Simulation summary

| formula | symmetry | functional | result |
|---|---|---|---|
| Ca3BCNCl2 | Pnma, no. 62 | r2SCAN | 44 component of the elastic stiffness tensor in Voigt notation 12.6 GPa; 55 component of the elastic stiffness tensor in Voigt notation 26.0 GPa; 66 component of the elastic stiffness tensor in Voigt notation 30.5 GPa |
| ordered Sr0.5Ca0.5AgAs | P-3m1, no. 164 | r2SCAN | calculated E_g^dir 0.10 eV |
| K6AuBr5 | C2/m, no. 12 | r²SCAN+rVV10 | volume 35.1 Å³ per atom |
| Y2TaC2 | C2/c | r2SCAN | DOS at E_F 0.39 per eV per atom |